Computed values

Calculations on dangling bond on a silicon atom with two Si and one O nearest neighbors, in the vicinity of the HfSiO4/Si(001) interface (0.7 Å into the Si from interface 1, the upper (001) face of Si against HfSiO4, total charge 0, reaction: Si• + HF → Si-F + H) with HISS (remark: one path at one site in one model; the released atom ends up bonded, not free; not checked against measurements) yield a forward reaction barrier of 1.18 eV, a backward barrier of 2.06 eV and a reaction energy of -0.89 eV.
With RPBE, we obtain for a Ge dangling bond backed by two Si and one Ge near the interface of SiO2 on relaxed Si0.5Ge0.5(001) (0.5 Å into the Si0.5Ge0.5 from interface 2, total charge 0, reaction: Ge• + HCl → Ge-Cl + H) (remark: one path at one site in one model; a route with other bond changes is lower; the released atom ends up bonded, not free; not checked against measurements) a forward reaction barrier of 0.36 eV and a backward barrier of 1.09 eV.